Calculated properties

## Ru-Al compound RuAl (space group Pm-3m), isolated 1.48 nm thick (110) slab, conduction along [001] at 300 K, 7 atomic planes thick
RPBE on rescaled r2SCAN geometries results
remark: not checked against measurements; functionals differ widely on its moments
ballistic conductance normalised to width: 20.7 G₀/nm
G_ballistic/A: 1.07 ×10¹⁵ S/m²
bulk-normalized ballistic conductance per area: 0.866
electrical conductivity normalized to the bulk value for the same constant relaxation time: 0.685